## a single Mo adatom on Al(111) with Ti in a quarter of its top layer
r2SCAN+rVV10 results
remark: the added element's arrangement is assumed
closest Al separation at the diffusion saddle point (lowest-barrier hop): 2.59 Å
elevation above the unadsorbed surface's outermost atom at the activated state of the easiest hop: 1.92 Å
adatom local spin magnetic moment, magnitude, by Hirshfeld analysis at the saddle of the minimum-barrier hop: 3.88 μB